orthorhombic Ag3S2 (Fdd2, No. 43) by DFT-r2SCAN → ΔHf -0.05 eV/atom
monoclinic Cl2O2Pb2Zn (C2/m, No. 12) by r²SCAN+rVV10 → effective hole mass parallel to b 0.84 m₀, hole effective mass mh* at 15° from the (100) normal 1.2 m₀, mh at 15° to [001] 1.9 m₀
tetragonal Au4CoSc5 (P4/mmm, No. 123) by r²SCAN + spin-orbit coupling → orbital moment per Co atom (M ∥ c) 0.048 μB, orbital moment of Co for a-axis magnetisation 0.056 μB
monoclinic CuNi2Te3 (P21/m, No. 11) by r²SCAN+rVV10 → Cu 3d contribution to N(EF) in states per eV per Cu atom 0.16, Ni 3d contribution to N(EF) in states per eV per Ni atom 0.64, Te 5s contribution to N(EF) in states per eV per Te atom 0.015, Te 5p contribution to N(EF) in states per eV per Te atom 0.51